Simulation summary

C10H13BiCl2O2 in P-1 by r²SCAN+rVV10 → electron effective mass at 17° from the b axis 5.5 mₑ, effective mass of electrons at an angle of 20° to the normal of the ab plane 8.0 mₑ, effective electron mass at 21° to the [1−11] direction 12 mₑ
KUSiO5(OH) in P2_1, No. 4 by r2SCAN → effective mass of electrons along the crystallographic b axis 13 mₑ